[HSE06 hybrid DFT] BaMg2Au2 (I4/mmm), neutral Au interstitial, 25-atom cell: D(E) averaged from about 0.4 eV below to about 0.4 eV above EF = 0.434 states/eV per atom